Crystal, Space group, Case, Method, Result, experiment
RbLiBr2, Immm, at 4.5 GPa, DFT (PBEsol), wavenumber of the lowest-lying optical phonon at the Brillouin zone centre (negative if imaginary) 49.25 cm-1; average high-frequency dielectric constant 3.111; mean long-wavelength refractive index 1.764, -
tetragonal WO₃, "P4/ncc, No. 130", -3% uniaxial strain parallel to [110], PET-OMAD-S (machine-learned potential), wavenumber of the lowest-lying optical phonon at the Brillouin zone centre (negative if imaginary) -25.88 cm-1, -
ordered Rb₀.₅Cs₀.₂₅K₀.₂₅AgSe, "C2/m, No. 12", -, DFT (PBEsol), wavenumber of the lowest-lying optical phonon at the Brillouin zone centre (negative if imaginary) 37.38 cm-1, -
Au₂AsPO₈, "C2, No. 5", -, r2SCAN meta-GGA, wavenumber of the lowest-lying optical phonon at the Brillouin zone centre (negative if imaginary) 90.44 cm-1; average high-frequency dielectric constant 3.933; mean long-wavelength refractive index 1.983, -
Tl3Ga3SeS2Te3, P1, -, rVV10, wavenumber of the lowest-lying optical phonon at the Brillouin zone centre (negative if imaginary) 26.07 cm-1, -
beta-MoB, "Cmcm, No. 63", "+1% biaxial strain parallel to (010), zero out-of-plane strain", HSE06 hybrid DFT, wavenumber of the lowest-lying optical phonon at the Brillouin zone centre (negative if imaginary) 196.6 cm-1, -
ScIn₃BN₅, "R3m, No. 160", -, r2SCAN meta-GGA, wavenumber of the lowest-lying optical phonon at the Brillouin zone centre (negative if imaginary) -330.9 cm-1, -
3R-TaSe2, R3m, at 2 GPa, HSE06+D3(BJ), wavenumber of the lowest-lying optical phonon at the Brillouin zone centre (negative if imaginary) 154.9 cm-1, -
wurtzite ZnO, P63mc, +1% uniaxial strain along [11-20], DFT (PBEsol), wavenumber of the lowest-lying optical phonon at the Brillouin zone centre (negative if imaginary) 88.38 cm-1; average κL at 300 K 45.83 W/(m·K); κph(300 K) perpendicular to the c axis 44.28 W/(m·K); phonon thermal conductivity along the c-axis at 300 K 48.93 W/(m·K); lattice thermal conductivity (κxx + κyy + κzz)/3 at 300 K with one isotope per element 50.59 W/(m·K), "unstrained ZnO (P63mc): thermal conductivity = 60 W/(m K) (ceramic, 298 K, 0.5% porosity), thermal conductivity = 54 W/(m K) (single crystal, along c, 300 K); unstrained ZnO (wurtzite, P63mc): thermal conductivity = 60 W/(m K) (in the basal plane)"
ScCo4Au, F-43m, -, r2SCAN meta-GGA, wavenumber of the lowest-lying optical phonon at the Brillouin zone centre (negative if imaginary) 104.2 cm-1, -
ordered InOI₀.₇₅Br₀.₂₅, "Cm, No. 8", -, HSE06+D3(BJ), wavenumber of the lowest-lying optical phonon at the Brillouin zone centre (negative if imaginary) -54.16 cm-1, -
SnGe₂Sb₂Te₆, "R3m, No. 160", at 6 GPa, r²SCAN+rVV10, wavenumber of the lowest-lying optical phonon at the Brillouin zone centre (negative if imaginary) 37.15 cm-1, -